monoclinic HfO2 (P21/c), Nb on Hf's site, charge 0, spin 1/2, about C1 symmetry, nucleus: O with 1 Nb at 2.16 Å and 3 Hf at 2.16 to 2.26 Å, 2.16 Å from the atom with the most spin | DD-PBE0 on HSE06 geometries | isotropic part of the ¹⁷O hyperfine tensor 1.49 MHz | anisotropic part b of the ¹⁷O hyperfine interaction (A∥ = a_iso + 2b) -3.79 MHz | nuclear quadrupole coupling constant of ¹⁷O -1.10 MHz | ∫(ρ↑ − ρ↓) dV over the atom's Voronoi cell 0.033 electrons
monoclinic ZrO2 (P21/c), Mo on Zr's site, charge -1, spin 3/2, about C1 symmetry, nucleus: O with 2 Zr at 2.00 to 2.13 Å and 1 Mo at 2.03 Å, 2.03 Å from the atom with the most spin | r2SCAN on HSE06 geometries (remark: in a test radical the isotropic part was over 25% off the all-electron value) | isotropic part of the ¹⁷O hyperfine tensor -2.01 MHz | anisotropic part b of the ¹⁷O hyperfine interaction (A∥ = a_iso + 2b) 1.58 MHz